compound & symmetry & method & result & experimental value \\
\hline
CdS2O7 & P21, No. 4 & r²SCANh & magnetic moment 0.00 μB/atom & - \\
V4Os3Si & Im-3m & DFT (r2SCAN) & incompressibility 240 GPa & - \\
Ca2Ru3B5 & C2 & DFT (PBE) & formation energy per atom -0.39 eV/atom & - \\
K4Cu4AlF15 & P-1 & DFT (r2SCAN) & formation energy per atom -2.62 eV/atom & - \\
Ba2PdO3 & Immm, No. 71 & r²SCAN+rVV10 & formation energy per atom -2.26 eV/atom & - \\
BeAl2O4 & P-3m1, No. 164 & hybrid DFT (HSE06) & calculated minimum direct band gap 8.36 eV & BeAl2O4 (chrysoberyl, Pnma): band gap 9.0 eV (single crystal) \\
Y3Co5 & Cmcm, No. 63 & DFT (PBE) & volume per atom 16.8 Å³/atom & - \\
SeOBr2 & P-1, No. 2 & DFT (r2SCAN) & formation energy per atom -0.36 eV/atom & SeOBr2 (phase not stated): formation enthalpy -0.36275 eV/atom (298.15 K) \\
NaBeN & P63/mmc, No. 194 & hybrid DFT (HSE06) & calculated band-gap energy 2.34 eV & - \\
hexagonal Pd2Si & - & a learned potential, harmonic, on a structure that the potential relaxed and DFT didn't & frequency of the softest zone-centre optic mode with a machine-learning interatomic potential (negative when imaginary) 51 1/cm; highest Γ-point phonon frequency without LO-TO splitting (machine-learning potential) 372 1/cm; phonon ω_min over cell-doubling q (ML potential, < 0 if imaginary) 40 1/cm; largest imaginary phonon frequency from a machine-learning potential (given as negative, 0 if none) 0 1/cm; highest phonon wavenumber calculated with a machine-learning force field 426 1/cm; average phonon frequency from a machine-learning interatomic potential 193 1/cm & - \\
Zr2PbB2 & P-6m2, No. 187 & DFT (r2SCAN) & volumetric mass density 8.78 g cm⁻³; E_compound − E_competing phases 15 meV atom⁻¹; cohesive energy of the solid 6.09 eV/atom; density of states at the Fermi level 0.22 per eV per atom & - \\
Cr4AlB4 & Immm, No. 71 & DFT (PBE) & formation energy per atom -0.51 eV/atom & - \\